| Crystal | Symmetry | Functional | Calculated minimum direct band gap [eV] |
|---|---|---|---|
| tetragonal YInN2 | P4/nmm | DFT-r2SCAN | 1.212 |